DFT results

tetragonal ordered CdSn0.5Si0.5As2 (I-4) | r2SCAN + spin-orbit coupling (remark: The undoped crystal's own electrons and holes change the coefficient by 10 μV/K or more up to 10¹⁸ per cm³ at 600 K and up to 10¹⁹ at 900 K, and the second set's often at heavier doping and lower temperature too. Those values hang on the gap, and on giving electrons and holes the same relaxation time. r2SCAN usually makes a gap too narrow. HSE06 gives these bands a gap of 0.89 eV) | Sa (undoped, 300 K): -725 μV/K | Sa (undoped, 600 K): -344 μV/K | Sa (undoped, 900 K): -223 μV/K | intrinsic Seebeck coefficient along the c axis at 300 K: -655 μV/K | intrinsic Seebeck coefficient along the c axis at 600 K: -319 μV/K | intrinsic Seebeck coefficient along the c axis at 900 K: -200 μV/K